Calculated properties

When the Σ5 (310)[001] symmetric tilt coincidence-site-lattice boundary in CsCl-type RhAl with Ag occupying the Rh site (solute swapped for a Rh atom 1.3 Å from the plane of the boundary, one per 0.84 nm² of boundary area) is calculated with r2SCAN meta-GGA (remark: not checked against measurements), the bulk-to-segregation-site energy difference for the solute, substitutional in bulk RhAl as reference (negative = exothermic segregation) is -1.45 eV.